Computed values

AlSb [F-43m], interstitial Zn, neutral
functional: PBEsol
remark: its small supercell probably lowers the symmetry
on-site force constant of Zn along the softest direction: 3.2 eV/Å²
Zn self-force constant in the principal direction of intermediate stiffness: 3.2 eV/Å²
on-site force constant of Zn along the stiffest direction: 3.3 eV/Å²